PBEsol predicts that In4NPAs2 (space group #156) (under biaxial strain of +1.5% in the (10-10) plane) (remark: without LO-TO splitting) has a top optical phonon of 478 cm⁻¹.
HSE06 predicts that ordered Hg0.2Zn0.8Se0.2Te0.8 (space group #8) (under biaxial strain of +1.5% in the (001) plane) (remark: without LO-TO splitting) has a top optical phonon of 201 cm⁻¹.
PBEsol gives MoCo3 (space group I4/mmm) (on the lattice of MoPt3) (remark: without LO-TO splitting) a top optical phonon of 128 cm⁻¹.
PBEsol predicts that Pt5GeSi3 (space group #38) (remark: without LO-TO splitting) has a top optical phonon of 412 cm⁻¹.